{"compound": "Ni5Pt7", "space_group": "P2/m", "method": "DFT (PBEsol)", "remark": "doubtful: it relaxed to a cell whose proportions differ from the given one's by over 8%", "D(E) averaged from about 0.4 eV below to about 0.4 eV above E_F [states/eV per atom]": 1.502, "spin polarisation in the vicinity of the Fermi level [%]": -33.38, "highest spin moment of any atom [μ_B]": 0.703}